Task: estimate the r²SCAN result for the (010) surface of Sc3As2Se (Immm) (10.8 Å film).
Answer: density of states within about 0.2 eV of the Fermi energy 0.278 states/eV per atom

Q: What does SOGGA give for the (11-20) surface of YSc2S3 (P-3m1) (3.7 Å film)?
A: The density of states within about 0.2 eV of the Fermi energy is 1.069 states/eV per atom.

Q: What does r²SCAN+SOC give for MgZrPtAg (F-43m)?
A: The density of states within about 0.2 eV of the Fermi energy is 0.633 states/eV per atom and the average Fermi velocity is 4.167 10⁵ m/s.

Task: estimate the r²SCAN result for the (110) tetragonal Hf₂NiAg₃ surface (P4mm) (7.2 Å thick film).
Answer: density of states within about 0.2 eV of the Fermi energy 0.609 states/eV per atom